{"formula": "In4Ni2MgCa", "sg": "Amm2, No. 38", "case": "Ba substitutional on Ca (Ba(Ca)), 1 in 4", "xc": "GGA-PBEsol", "density of states N(E) averaged over approximately E_F ± 0.4 eV [states/eV per atom]": 0.423}